Computed values

According to r²SCAN, Mg2Ti2Ir2InAl [P-4m2] (+1% biaxial strain in the (001) plane) (remark: doubtful: two programs disagree under PBEsol) has an electron effective mass of 1.77 m0.